Calculated properties

| Crystal | System | Method | Remark | Result |
|---|---|---|---|---|
| amorphous In-Ga-Zn oxide (In:Ga:Zn = 5:1:6) | Zn atom (bonded to 4 O at 1.97 to 2.05 Å) (the lower in coupling of 2 such), defect-free, quenched sample 1 | r²SCAN with semicore states | such values missed their lab check; a learned potential made the glass | QCC C_Q for Zn-67 -19.6 MHz |
| gas-phase dissociation HfCpH2 → HfCpH + H | - | PBE0-D3(BJ)//ωB97X-D3(BJ) | not checked against measurements; a ground state's spin is unsure; a structure keeps a stray imaginary mode | D_0 3.06 eV |
| the Lu vacancy on Al/Lu-terminated C15 Al2Lu(110) | ideal cut, lowest-energy termination | RPBE | the same calculation in r2SCAN missed its lab check on pure metals' adatoms; this ideal face wouldn't be stable in equilibrium | migration barrier along [-110] 0.87 eV; ΔEf + ΔEm for diffusive transport along [-110], stoichiometric crystal at 300 °C 1.29 eV |
| SiI2N(CH3)2 adsorbed on Si-terminated TaSi2(10-12) | - | optB88-vdW//rev-vdW-DF2 | the same calculation in rev-vdW-DF2 missed its lab check | formation energy referenced to gas-phase CH4, NH3, SiH4, HI and H2 -1.83 eV |
| LaCp3 adsorbed on α-cristobalite SiO2(101) with 4.9 single silanols per nm² | molecular adsorption, coverage 0.61 nm⁻² | r²SCAN+rVV10 | this method missed its lab check | adsorption energy E_ads (negative = exothermic) -1.59 eV |
| slab of GaN(0001) passivated with OH on ¾ of its uppermost Ga atoms and H2O on the remaining ¼, after one-for-one replacement of OH by F to a coverage of 5.7 F/nm² | 1.05 nm² surface cell | r²SCAN+rVV10 | the polar slab has an unscreened field; the starting surface has a lower form | mean QTAIM (Bader) atomic charge in the starting surface, surface Ga subsequently bonded to 1 added F 1.74 e; post-modification mean Bader charge of surface Ga bound to 1 added F 1.78 e; initial mean bond distance to back-bonded N neighbours, intact bonds, for surface Ga that takes up 1 added F 1.943 Å; mean d(Ga–N) of intact back bonds, post-modification, surface Ga with 1 added F 1.939 Å |
| near-interfacial O_i defect in an a-HfO2/a-In3GaZn2O8 stack | inside the amorphous HfO2 film, 5.9 Å off interface 1, +2 state bonded to 2 hafnium and 1 oxygen, -2 state bonded to 3 hafnium | r2SCAN | one site in one model; the glass itself may hold the carrier; includes a wider rearrangement of the stack; the defect moves or rebonds away from this site; not converged with the cell's size; the same calculation in HSE06 missed its lab check | 0/-2 trap level above the valence band edge of amorphous In3GaZn2O8 0.49 eV |
| gaseous GeFCl2 | name: dichlorofluorogermyl radical | ωB97X-D3(BJ) | - | zero-point energy 0.130 eV |
| the reaction CH3CH* → CH3* + CH* on Al-terminated γ-TiAl(110) | - | optB88-vdW//rev-vdW-DF2 | the same calculation in rev-vdW-DF2 missed its lab check | ETS − EIS, with the adsorbed reactant as initial state 1.38 eV |
| Y- and Ta-codoped o-Hf0.5Zr0.5O2 (Pca2₁), Y at 6.25% and Ta at 6.25% of the cation sublattice | all stresses relaxed to zero, one SQS model Hf14Zr14Y2Ta2O64, homogeneous (not domain-wall) switching with polar and spacer layers swapped | r²SCAN+rVV10 | not checked against measurements | ΔE between final and initial polarization states, E_final − E_initial, with dopants kept on their original sites -2.4 meV per formula unit; switched charge density along c divided by two (Ps) 53.3 μC/cm2 |
| a free-standing (001) film of 6 cation layers cut from monoclinic (P21/c) HfO2 | 2×1 cell, bare, doped with 1 Al for Hf and 1 interstitial H per 53 Å² cell, dopants in the outermost cation layer | r²SCAN on r²SCAN+rVV10 geometries | not checked against measurements | solution energy E_sol of Al from corundum and H2O, with release of monoclinic HfO2 -1.394 eV per Al; vacuum-level offset of the doped film minus that of the undoped film (dopant-side face relative to the opposite face) -0.07 eV |
| unsupported (-101) nanosheet comprising 8 cationic layers of m-ZrO2 (P21/c) | nothing adsorbed on either face | r²SCAN+rVV10 | not checked against measurements | average net cation charge from Bader analysis in cation layer 1 from the surface, mean of both surfaces 2.59 e; average net cation charge from Bader analysis in cation layer 2 from the surface, mean of both surfaces 2.66 e; average net cation charge from Bader analysis in cation layer 3 from the surface, mean of both surfaces 2.67 e; average net cation charge from Bader analysis in cation layer 4 from the surface, mean of both surfaces 2.68 e |